Computed values

Task: estimate the RPBE on r2SCAN geometries result for vacancy-mediated calcium diffusion in Mo [Im-3m] (on Mo's site, paired with a vacancy of Mo) (remark: the same calculation in r2SCAN missed its lab check on differences between solutes).
Answer: activation energy of diffusion with equilibrium vacancies 3.70 eV and activation energy of diffusion at a fixed vacancy concentration 0.91 eV

Task: estimate the r2SCAN+rVV10 on rev-vdW-DF2 geometries result for an ordered monolayer of the alcohol C18H38O (R-OH → RO* + ½ H2, R = octadecyl) on bare Al(111) substrate (4.84 molecules per nm², 1 per cell) (remark: not checked against measurements; a thicker slab binds a little more weakly).
Answer: reaction energy per molecule (from the uncoated surface and the gas, negative if favourable) -2.39 eV

Task: estimate the PBEsol result for the band of the Si-O stretch of O bonded to Si and two Zr (mixed with the skeletal bend at Si bonded to three C and O; one mode per cell) at the reacting site after the step SiMe3(NMe2) → SiMe3* + NMe2* on bare (-111) surface of monoclinic ZrO2 (1.3 nm² cell) (remark: such values missed their lab check in r2SCAN+rVV10; the product may have lower forms).
Answer: harmonic wavenumber 862 cm-1

Q: What does LC-ωPBE-D3(BJ)/SMD//B3LYP-D4 give for the aqueous cleavage of the Si-O bond of Si(OSiH3)2(O⁻)-OSiH3 (a cluster model of SiO2 in an alkali) by H3PO4 (3 further explicit waters, etchant at 1 mol/L, associative path) (remark: this method missed its lab check; the change with temperature is unreliable)?
A: The log10 of the Eyring rate per bond in s⁻¹ (80 °C, 1 mol/L of etchant) is 4.4 and the log10 of the Eyring rate per bond in s⁻¹ (160 °C, 1 mol/L of etchant) is 5.8.

Q: What does HSE06 give for an O atom (bonded to 1 O at 1.44 Å, 1 Si at 1.74 Å and 1 Hf at 2.17 Å; 1.7 Å from the defect's centre; 0.5 Å into the monoclinic HfO2 from the interface) at a regular Si atom (as a self-trapping site) (charge +2; 0.6 Å into the amorphous SiO2 from the interface) in a stack of m-phase HfO2(001) on an amorphous SiO2 layer (remark: one small model of the interface)?
A: The intrinsic-atomic-orbital (IAO) charge of O (ground state) is -0.43 e.

Q: What does r²SCAN give for an O atom (bonded to 3 Zn; 3.63 Å from the defect) at interstitial H (charge -1; as a hydroxyl; nearest metals Zn at 2.4 Å, Zn at 2.5 Å, Zn at 2.6 Å, Zn at 2.6 Å and Zn at 2.8 Å) in amorphous gallium zinc oxide with an atomic Ga:Zn ratio of 1:5 (remark: not checked against measurements; a learned potential made the glass; it may ionize in a larger cell; metals trap two of the electrons, and in HSE06 such forms are almost never as stable as charge +1; includes a lasting rearrangement of the glass; without the cell's charged background, about 0.2 eV higher per unit of positive charge; with the core hole its sign may differ)?
A: The initial-state O 1s binding-energy shift (relative to its element's mean in the defect-free film) is -0.74 eV and the initial-state O 1s binding-energy shift (relative to the same atom without the defect) is -0.26 eV.

Task: estimate the harmonic transition-state theory on rev-vdW-DF2 result for the decomposition Al(C2H5)I* → AlI* + C2H5* on CuAl(001) in its η2 phase (Al/Cu-terminated, axes b < c < a) (remark: this method missed its lab check on barriers).
Answer: log10 of the forward rate constant in s⁻¹ (200 °C) 5.2, log10 of the forward rate constant in s⁻¹ (300 °C) 6.4, log10 of the forward rate constant in s⁻¹ (400 °C) 7.2 and log10 of the backward rate constant in s⁻¹ (300 °C, per site at unit coverages) 5.4

Task: estimate the PBEsol on HSE06 geometries result for an As_N-As_N pair in wurtzite GaN (charge +1, spin 1/2, about Cs symmetry, nucleus: Ga with 3 N at 1.92 to 1.93 Å and 1 As at 2.29 Å, 2.29 Å from the atom with the most spin, mean of 2 alike) (remark: the isotropic part lacks core polarization).
Answer: isotropic ⁶⁹Ga hyperfine coupling a -18.2 MHz and axial ⁶⁹Ga hyperfine coupling b (A∥ = a + 2b) -0.87 MHz

Q: What does HSE06+D3(BJ) give for an O vacancy near the interface of a-HfO2 on ML WS2 (3.2 Å into the amorphous HfO2 from interface 1, total charge 0, reaction: among the atoms of the O vacancy + H2, a step that breaks Hf-H and forms Hf-H) (remark: one path at one site in one model; not checked against measurements)?
A: The energy of the final state relative to the neutral site alone and H2 in the gas is -1.84 eV.

Task: estimate the r2SCAN on r2SCAN+rVV10 geometries result for a C atom (bonded to H and 2 C, and to Pt of the surface; one of 3 alike) of intact adsorbed pyridine on bare Pt(111) (coverage 0.94 per nm²).
Answer: Bader charge of C (ground state) -0.08 e, Bader charge of C (with the core hole, counting its charge) -1.16 e, adsorbate's gain of Bader electrons with the core hole (which overstates the charge transfer) 0.86 and range of the initial-state C 1s shifts over the like atoms (highest less lowest) 0.10 eV

Q: What does r²SCAN give for C on O's site next to P on Si's site in alpha-quartz SiO2 [P3221] (net spin 1 μB at charge +2 and 2 μB at charge +1, in a metastable form at charge +1) (remark: one charge is never the lowest (negative U); it has rearranged away from the named sites; the pair isn't bound at some charges; this method missed its lab check)?
A: The transition level above valence band (+2/+1) is 2.50 eV and the transition level below conduction band (+2/+1) is 4.10 eV.

Q: What does HSE06//r2SCAN+rVV10 give for Ge(100)(2×1)-H (one H atop each dimer atom) with 0.8 Br per nm² substituted for H (1.28 nm² cell) (remark: r2SCAN+rVV10 missed its lab check on level shifts)?
A: The shift of the vacuum level from the unmodified surface (against the potential deep in the slab) is 0.31 eV.

Q: What does PBEsol give for the band of the Mo-O stretch of O bonded to Mo (one mode per cell) at the reacting site after the step MoO2Cl2 → MoO2Cl* + Cl* on clean anatase TiO2(101) (1.2 nm² cell) (remark: such values missed their lab check in r2SCAN+rVV10; the product may have lower forms)?
A: The harmonic wavenumber is 1019 cm-1.

Task: estimate the HSE06-D3(BJ) on r2SCAN+rVV10 geometries result for one P atom on free-standing single-layer 1H-MoS2 bearing one top-face O-for-S substitution (remark: r2SCAN+rVV10 missed the one such barrier measured; bonds of the sheet break open; partly strain, at r2SCAN+rVV10's lattice constant).
Answer: energy relative to the free atom (at the transition state for passing through) 2.06 eV and energy relative to an adatom on the pristine sheet (at the transition state for passing through) 2.94 eV

Task: estimate the r²SCAN result for a free-standing 0.6 nm diameter [100] nanowire of CoSi2 [Fm-3m] (12 atoms per repeat, as Co4Si8) (remark: partly reconstructed from the ideal cut; magnetic here, unlike the bulk, perhaps spuriously).
Answer: mean change in bond length on relaxing from the ideal cut -0.3 %

Task: estimate the r2SCAN on HSE06 geometries result for Bi_Si in β-Si3N4 (charge -2, spin 1/2, about Cs symmetry, nucleus: Si with 4 N at 1.67 to 1.78 Å, 3.46 Å from the atom with the most spin, mean of 2 alike).
Answer: net spin on the atom (in its Voronoi cell) 0.006 electrons

Task: estimate the PBEsol result for the band of the rock of SiH3 bonded to Si (2 modes per cell) at the reacting site after the step Si2H6(g) → Si2H5* + H* (at two bonded surface atoms (bare Si and bare Ge)) on otherwise H-covered Si(110) (1.3 nm² cell) (remark: not checked against measurements; the product may have lower forms).
Answer: infrared intensity (per cell, field normal to the surface) 7.6 km/mol

Task: estimate the HISS result for C_O in A-La2O3 (net spin 0 μB at charge +6 and 1 μB at charge +5, in a metastable form at charge +5) (remark: it has rearranged away from the named sites; one charge is never the lowest (negative U); an unsure charge correction; one vibration describes it poorly; such barriers missed their lab check, and real ones can be far lower).
Answer: Marcus capture barrier (electron capture at charge +6) 0.23 eV

Q: What does a mean-field microkinetic model on optB88-vdW//rev-vdW-DF2 (worse than guessing on published processes) give for thermal ALD of Cu on Cu(111) from Cu(P(CH3)3)Cp, then N2O (doses: 10 Pa for 2 s then 100 Pa for 10 s, with 5 s purges) (remark: this model missed its lab check; the precursor already loosens a ligand as it lands; the model has no sink for the precursor's carbon, so any that stays limits growth; saturation is unsure, as dense layers rebuild the surface; no growth of Cu, with solid C favoured; that may be false, as this functional puts deposition too far uphill)?
A: The net Cu growth per cycle (100 °C) is 0.00 atoms/nm².

Q: What does B2GP-PLYP-D3(BJ)//ωB97X-D3(BJ) give for gaseous IrO4 (name: iridium tetroxide) (remark: not checked against measurements; this method's vertical and adiabatic electronic energies are in an impossible order, so at least one is poor)?
A: The adiabatic ionization energy is 9.37 eV, the adiabatic electron affinity is 2.89 eV and the anion vertical detachment energy is 2.73 eV.

Task: estimate the RPBE//rev-vdW-DF2 result for the reaction Ni(CH2CHCH2)Cp(g) + 5 AlH3(N(CH3)3)(g) → NiAl3(s) + AlH2Cp(g) + AlH2(CH2CHCH2)(g) + 5 N(CH3)3(g) + 11/2 H2(g) (remark: this method missed its lab check, putting depositions too far uphill).
Answer: electronic reaction energy -1.73 eV, reaction free energy with each gas at 1 bar (200 °C) -6.02 eV, reaction free energy with each gas at 1 bar (300 °C) -6.84 eV and reaction free energy with each gas at 1 bar (400 °C) -7.66 eV

Q: What does optB86b-vdW give for a bilayer of H-MoSTe (S-Mo-Te from the bottom) on H-MoSTe (Te-Mo-S from the bottom) sliding from AbA BcB to AbA CaC stacking (sites lettered from the bottom, anions in capitals) (remark: not checked against measurements; sensitive to the choice of valence shells)?
A: The interlayer binding energy is 25.73 meV/Å², the sliding barrier is 18.56 meV per unit cell, the sliding barrier per area is 1.922 meV/Å² and the peak interlayer shear stress is 503 MPa.

Task: estimate the rev-vdW-DF2 result for Rh(acac)(cod) adsorbed on Rh(111) precovered with 7.6 O per nm² (1.57 nm² cell, acac: acetylacetonate, cod: 1,5-cyclooctadiene) (remark: the layer rearranges into a higher form than its reference, and a lower one may exist; the layer has a lower arrangement that the search missed; the search may have missed a lower arrangement of the layer).
Answer: longest Rh-C bond length within the adsorbate 2.13 Å

Task: estimate the RPBE on rescaled r2SCAN geometries result for the V_C–N complex in Ti2AlC [P6_3/mmc] (remark: not checked against measurements).
Answer: log10 of the vacancies per host atom needed to trap half of the N (100 °C) -50.7, log10 of the vacancies per host atom needed to trap half of the N (400 °C) -28.3 and log10 of the vacancies per host atom needed to trap half of the N (800 °C) -18.0

Q: What does TASK give for As on Ga's site with added H near the interface of Al2O3 on cation-terminated In0.5Ga0.5As(001) (3.1 Å into the In0.5Ga0.5As from interface 1, the upper cation-terminated (001) face of In0.5Ga0.5As against Al2O3) (remark: one site in one model; shallow levels aren't counted; the passivant doesn't stay bonded at the defect; its depth differs with its charge)?
A: The stable charge with the Fermi level at the VBM of In0.5Ga0.5As is 1 e and the stable charge with the Fermi level at the CBM of In0.5Ga0.5As is -1 e.

Task: estimate the r²SCAN result for Ca and Sn co-doped wurtzite AlN (16.7% and 16.7% of cation sites, respectively) (stress-free, one quasi-random Al32Ca8Sn8N48 cell, uniform polarization reversal through the layered hexagonal structure) (remark: not checked against measurements).
Answer: switching barrier 259.8 meV per formula unit, energy of the reversed state relative to the start, with the dopants left in place -12.9 meV per formula unit and spontaneous polarization (half the charge switched along c) 119.8 μC/cm²

Task: estimate the HSE06 on r2SCAN geometries result for an O atom (bonded to 2 In and 1 Ga; to 3 In and 1 Ga without the defect; 3.96 Å from the defect) at an O vacancy holding one H (charge -1; as H on metal; the missing O was bonded to 1 In and 2 Ga; nearest metals Ga at 1.5 Å, In at 1.6 Å, Ga at 2.3 Å, Ga at 3.3 Å and In at 3.4 Å) in amorphous indium gallium oxide with an atomic In:Ga ratio of 1:2 (remark: such values missed their lab check; a learned potential made the glass; metals trap two of the electrons, and in HSE06 such forms are almost never as stable as charge +1; the sign means little, as η is near 1).
Answer: quadrupole coupling C_Q of ¹⁷O 3.65 MHz

Q: What does optB88-vdW//rev-vdW-DF2 give for CH3CH2I* dissociation to C2H5* and I* on Ir(111) with 1.9 preadsorbed methylcyclopentadienyl groups per nm² (1.61 nm² cell) (remark: the same calculation in rev-vdW-DF2 missed its lab check on clean surfaces' barriers; any barrier to entering the layer is left out; further bonds break past the saddle)?
A: The energy of the transition state relative to the gas-phase reactant is -0.58 eV.

Q: What does r2SCAN+rVV10 give for the reaction In-O + NH3 → In-NH2 + H-O of one molecule with one In-O bond in vitreous In2O3 (at one 2.15 Å bond picked as typical, with the attacked In bonded to 5 O, and the leaving O to 4 In at angles of 99°, 102° and 107° to the bond, in the product) (remark: a learned potential made the glass; other bonds change too; the attacked bond doesn't fully break)?
A: The distance from the attacked In to the leaving O is 2.24 Å, the distance from the attacked In to the molecule's N is 2.24 Å, the distance from the molecule's N to the transferred H is 3.25 Å and the distance from the leaving O to the transferred H is 0.99 Å.

Task: estimate the r²SCAN result for an O atom (bonded to 3 In and 1 Zn; 3.47 Å from the defect) at an O vacancy with one H 3.2 Å away (charge -1; as H on metal; the missing O was bonded to 1 In, 1 Ga and 2 Zn; the metals nearest to the vacant site are Ga at 1.5 Å, In at 1.9 Å, Zn at 2.2 Å, In at 3.0 Å and In at 3.6 Å) in a-InGaZnO (In:Ga:Zn = 2:1:2) (remark: not checked against measurements; a learned potential made the glass; metals trap two of the electrons, and in HSE06 such forms are almost never as stable as charge +1; without the cell's charged background, about 0.2 eV higher per unit of positive charge; with the core hole its sign may differ).
Answer: initial-state O 1s binding-energy shift (relative to its element's mean in the defect-free film) -0.20 eV and initial-state O 1s binding-energy shift (relative to the same atom without the defect) -0.05 eV

Q: What does HISS give for Al_i in alpha-Al2O3 (net spin 1 μB at charge +2 and 0 μB at charge +1) (remark: one charge is never the lowest (negative U); such values missed their lab check)?
A: The vertical emission energy if radiative (electron capture at charge +2) is 0.46 eV, the vertical photoionization energy (electron release from charge +1) is 4.56 eV, the vertical emission energy if radiative (hole capture at charge +1) is 4.89 eV and the vertical photoionization energy (hole release from charge +2) is 8.99 eV.

Task: estimate the PBEsol on r2SCAN geometries result for vacancy-mediated gallium diffusion in Ti2AlN [P6_3/mmc] (on Al's site, paired with a vacancy of Al) (remark: not checked against measurements).
Answer: solute-vacancy binding energy (positive if they attract) 0.06 eV